First-principles data

At the rev-vdW-DF2 level, Rh(CH2CHCH2)2/Rh(111) shows a shortest bond from adsorbate Rh to surface Rh of 2.44 Å, a shortest adsorbate-to-substrate C–Rh bond distance of 2.10 Å, a largest Rh-C bond length inside the adsorbate of 2.20 Å and a maximum C–C bond distance in the adsorbate of 1.47 Å.